DFT results

Within MS-PBEl, a neutral Pd-on-Mg antisite (site 1 of 3) in Pd3Mg2Sb in P-3m1, no. 164 (36-atom host supercell) is found to have a mean density of states in a window of roughly ±0.4 eV centred on E_F of 0.376 states/eV per atom.

Within DFT-r2SCAN, PbTiCaO5 in P-1, no. 2 is found to have a directionally averaged hole effective mass (harmonic mean) of 2.051 mₑ.

TiTaWRu in P4mm was studied in r2SCAN+rVV10, where its mean density of states in a window of roughly ±0.4 eV centred on E_F equals 0.533 states/eV per atom.

A neutral Co-on-Sb antisite in InNiCoSb in Pmma, no. 51 (32-atom host supercell) was studied in DFT-PBEsol, where its mean density of states in a window of roughly ±0.4 eV centred on E_F equals 0.773 states/eV per atom, its spin polarization near E_F equals -35.23 %, its total spin magnetic moment of the cell equals 8.006 μB and its highest spin magnetic moment among all atomic sites equals 1.957 μB.

Within optB86b-vdW, AgCuPt8 in P4/m, no. 83 is found to have a formation enthalpy of 0.0 eV per atom.

Within DFT-PBEsol, the (11-20) Co5Fe3 surface in P3m1, no. 156 (6.1-Å-thick slab) (remark: doubtful: the cells may differ in a second way, such as a distortion that only some of them made, so their differences needn't come from the stated change) is found to have a mean density of states in a window of roughly ±0.2 eV centred on E_F of 0.960 states/eV per atom, a spin polarization near E_F of -58.76 % and a highest spin magnetic moment among all atomic sites of 2.930 μB.

the (0 0 1) Pt3RhNb surface in Cmcm, no. 63 (5.8-Å-thick slab) was studied in r2SCAN+SOC (remark: doubtful: it includes the strain energy of another functional's geometry), where its surface energy per unit area equals 2.5 J m⁻².

An Al substitutional on As in Pd5PtAs in P4/mmm, no. 123 (site fraction 1/4) was studied in DFT-PBEsol, where its mean density of states in a window of roughly ±0.4 eV centred on E_F equals 0.887 states/eV per atom.

A Mo substitutional on Nb in Nb2HfC3 in P-3m1, no. 164 (site fraction 1/8) was studied in DFT (LDA) (remark: doubtful: it includes the strain energy of another functional's geometry), where its substitutional energy equals 1.4 eV.

Within DFT (LDA), NbRb2O3F in I4mm, no. 107 is found to have a calculated E_gap of 1.5 eV.

Within MVS, the (1 0 1) NiRu4Y5 surface in P4/mmm, no. 123 (13.2-Å-thick slab) is found to have a mean density of states in a window of roughly ±0.2 eV centred on E_F of 0.634 states/eV per atom.

The (100) surface of Rb2BaSn2Se4 in C2/m (8.1 Å film) was studied in DFT-PBEsol, where its conduction band minimum below the vacuum level equals 3.3 eV.

A Sn substitutional on Sb in Ni2CoSb in P4/mmm, no. 123 (Sn doping level: 12.5%) was studied in DFT-PBEsol, where its mean density of states in a window of roughly ±0.4 eV centred on E_F equals 0.953 states/eV per atom.

Within DFT-PBEsol, the (1 1 0) AlCuFeTi surface in F-43m, no. 216 (12.4-Å-thick slab) is found to have an average distance from each atom to its closest neighbor of 2.477 Å, a film thickness (nucleus to nucleus) of 10.40 Å and a closest atom–atom distance of 2.339 Å.

Within DFT-r2SCAN, the (1 1 0) VZr3HfN5 surface in I4mm, no. 107 (9.0-Å-thick slab) (remark: not the ground state) is found to have an average distance from each atom to its closest neighbor of 2.151 Å, a film thickness (nucleus to nucleus) of 6.904 Å and a closest atom–atom distance of 2.065 Å.

PtSn2Se2S4 in Cm, no. 8 was studied in rev-vdW-DF2, where its m_e* equals 0.37 mₑ.